Simulation summary

optB88-vdW//rev-vdW-DF2 predicts that HCOO/Ru(10-15) precovered with dmbd at a density of 1.2 nm⁻² (1.69 nm² cell, dmbd: 2,3-dimethylbutadiene) (remark: the same calculation in rev-vdW-DF2 missed its lab check on clean surfaces; the clean surface's cell may differ in width) has a change in E_ads with respect to the pristine surface (positive = less strongly bound) of -0.05 eV.

r2SCAN+rVV10//rev-vdW-DF2 gives CH3CH2O adsorbed on the Mo(110) surface precovered with 2.9 × 10^14 (CH3)3CN/cm² (1.75 nm² cell) (remark: the same calculation in rev-vdW-DF2 missed its lab check on clean surfaces; the clean surface's cell may differ in width) a change in E_ads with respect to the pristine surface (positive = less strongly bound) of 0.41 eV.

optB88-vdW//rev-vdW-DF2 predicts that CH2OH(ad) on an Ir(111) slab preloaded with 1.9 acac ligands per nm² (1.61 nm² cell, acac: acetylacetonate) (remark: the same calculation in rev-vdW-DF2 missed its lab check on clean surfaces; the clean surface's cell may differ in width) has a change in E_ads with respect to the pristine surface (positive = less strongly bound) of -0.07 eV.

r2SCAN+rVV10//rev-vdW-DF2 gives atomic H adsorbed on Al-terminated θ-CuAl2(001) precovered with 2.2 dmap per nm² (1.83 nm² cell, dmap: 1-dimethylamino-2-propoxide) (remark: the same calculation in rev-vdW-DF2 missed its lab check on clean surfaces; the surface itself rearranges; the clean surface's cell may differ in width) a change in E_ads with respect to the pristine surface (positive = less strongly bound) of -0.23 eV.